Calculations on tetragonal Ti₆Ga₂C (space group P4/mmm) with GGA-PBEsol (remark: without LO-TO splitting) yield a maximum zone-center phonon frequency (no LO-TO splitting) of 725 1/cm.
With HISS, we obtain for hexagonal LaGa₂ (space group P6/mmm) (under uniaxial strain of +2% in the [11̄00] direction) (remark: without LO-TO splitting) a maximum zone-center phonon frequency (no LO-TO splitting) of 252 1/cm.
Calculations on tetragonal FePtNi₂ (space group P4/mmm) with PET-OMat-S (machine-learned potential) (remark: without LO-TO splitting) yield a maximum zone-center phonon frequency (no LO-TO splitting) of 238 1/cm.
Calculations on triclinic C₃S₈ (space group P1̄) (at 4.5 GPa) with PET-OMat-S+D3(BJ) (machine-learned potential) (remark: without LO-TO splitting) yield a maximum zone-center phonon frequency (no LO-TO splitting) of 1391 1/cm.